First-principles data

hexagonal TaWN₂ in P-6m2, biaxial ε∥ = -1.5%, (10-10) plane
functional: PBE
mean density of states in a window of roughly ±0.2 eV centred on EF: 0.404 states/eV per atom
⟨vF⟩: 5.642 10⁵ m/s